At the PBEsol on HSE06 geometries level, a F–Si defect pair (F(i)–Si(Ga)) in indium gallium zinc oxide (P2/m, #10) (Ga and Zn ordered in rows, charge +1, spin 1/2, about C1 symmetry, nucleus: Zn with 5 O at 1.95 to 2.17 Å, 2.0 Å from the atom with the most spin) (remark: a lower, rearranged state exists) shows a quadrupole coupling eQVzz/h of ⁶⁷Zn of -22.5 MHz and a net spin on the atom (in its Voronoi cell) of 0.007 electrons.

At the PBEsol on HSE06 geometries level, an O vacancy defect (Vac(O)) in zincite (zinc monoxide) (charge +1, spin 1/2, about C3v symmetry, nucleus: Zn with 3 O at 1.93 to 1.94 Å, with the most spin, mean of 3 alike) (remark: this charge is never the stable one) shows a quadrupole coupling eQVzz/h of ⁶⁷Zn of 45.0 MHz and a net spin on the atom (in its Voronoi cell) of 0.128 electrons.